DFT results

Formula  Space group  Case  Theory  Remark  Result
monoclinic HfO2  P21/c  Pd on Hf's site, in its lowest form at each charge  HSE  the supercell may bias an open shell's anisotropy; not checked against measurements  (-1/-2) charge transition level above the VBM at -1.5% hydrostatic volume change 2.496 eV; (-1/-2) charge transition level above the VBM at +1.5% hydrostatic volume change 2.399 eV; (-1/-2) charge transition level above the VBM at -2% biaxial strain in the (001) plane 2.849 eV; (-1/-2) charge transition level above the VBM at +2% biaxial strain in the (001) plane 2.188 eV; ε(-1/-2) − E_VBM under [100] uniaxial stress at -1% strain 2.465 eV; ε(-1/-2) − E_VBM under [100] uniaxial stress at +1% strain 2.433 eV
melt-quenched amorphous InGaZnO₄ (quench rate 270 K/ps)  -  Ga atom (neighbours O at 1.83, 1.86, 1.88 and 1.95 Å; nearest metal Ga at 2.96 Å; 2.15 Å from the defect) at an O vacancy (charge +2; the missing O was bonded to 1 In, 2 Ga and 1 Zn; nearest metals Ga at 2.1 Å, In at 2.2 Å, Ga at 2.3 Å, Zn at 2.4 Å and Ga at 3.6 Å)  HSE06 on r2SCAN geometries  such values missed their lab check; a learned potential made the glass  C_Q(⁷¹Ga) 49.1 MHz; electric field gradient asymmetry parameter 0.29
cubic rocksalt (B1) AlN with 4.17% erbium substitution on the cation sublattice  -  σ = 0, single SQS configuration, Al₄₆Er₂N₄₈  r2SCAN+rVV10  -  cell volume normalized per cation site 17.01 Å³
HI adsorbed on bare Ru(0001)  -  coverage 0.99 per nm², intact  r2SCAN+rVV10  at best metastable, as a reacted form is lower in r2SCAN+rVV10  net Bader charge of the adsorbate 0.11 e; adsorption-induced work function change -0.66 eV